DFT results

| Crystal | Space group | System | Functional | Result |
|---|---|---|---|---|
| Ga<sub>2</sub>SeSi | I-42d | with the lattice vectors of Ga<sub>2</sub>SiTe | r2SCAN | mean distance to the nearest neighbour 2.512 Å; mean distance from the Se site to its 4 nearest neighbours 2.666 Å |
| In2Al4AsSb5 | P3m1 | on the lattice of Ga2Al4AsSb5 | r2SCAN | mean distance to the nearest neighbour 2.591 Å; mean distance from the In site to its 4 nearest neighbours 2.719 Å |
| CaClCsS | R3m | with the lattice vectors of CaTlSCl | r2SCAN+rVV10 | mean distance to the nearest neighbour 2.878 Å; mean distance from the Cs site to its 3 nearest neighbours 3.270 Å |
| Ga3BN2P2 | P-4m2 | on the lattice of Al3BN2P2 | r2SCAN | mean distance to the nearest neighbour 1.964 Å; mean distance from the Ga site to its first shell of neighbours 1.960 Å |
| Cd<sub>4</sub>Se<sub>2</sub>SnTe<sub>3</sub> | R3m | with the lattice vectors of Pb<sub>4</sub>SnSe<sub>2</sub>Te<sub>3</sub> | r2SCAN | mean distance to the nearest neighbour 2.796 Å; mean distance from the Cd site to its 6 nearest neighbours 3.239 Å |
| RbGaH4 | F-43m | on the lattice of CsGaH4 | r2SCAN | mean distance to the nearest neighbour 1.871 Å; mean distance from the Rb site to its 12 nearest neighbours 3.295 Å |
| CuPSe | Pnma | with the lattice vectors of CuPS | r2SCAN | mean distance to the nearest neighbour 2.160 Å; mean distance from the Se site to its 4 nearest neighbours 2.292 Å |
| GeSc<sub>2</sub>Se | R-3m | +2.25% [0001]/[1-100] shear strain | r2SCAN | mean distance to the nearest neighbour 2.705 Å; shortest distance from Ge to its first shell of neighbours 2.684 Å; longest distance from Ge to its first shell of neighbours 2.712 Å |